First-principles data

Formula; Space group; Method; Remark; Computed band-gap energy [eV]; expt.
geikielite (MgTiO3); -; DD-r²SCANH; -; 6.18; band gap 3.7 eV (298 K)
CdZnTe2; I-42d; evGW0; -; 2.17; -
Li60Ta11AsO60; No. 12; HSE06; -; 5.41; -
BaPr2PdO5; No. 127; GW (G₀W₀@r²SCAN); 4f levels left out; 4.22; -
CoGa35N36; No. 156; r²SCANh; -; 1.95; -
CdSiN2; Pna21; r²SCAN+rVV10; -; 2.00; -
ordered Zr0.125Ti0.875N; No. 225; HSE06; -; 0.00; -
MgHfO3; R3c; HSE06; -; 6.96; -
RbYTe2; No. 194; DD-r²SCANH with spin-orbit coupling; -; 2.23; -
Ba3Sr2Ca4Mg3Si6O24; No. 143; HSE06; -; 6.80; -
W24Mo7Ge; No. 225; r2SCAN; -; 0.00; -
Mg2CdSe3; I-4m2; HSE06; -; 2.81; -